compound, space group, theory, elastic shear modulus [GPa], elastic modulus (E) [GPa]
Rh3Pd2, "R-3m, No. 166", r2SCAN+rVV10, 105, 276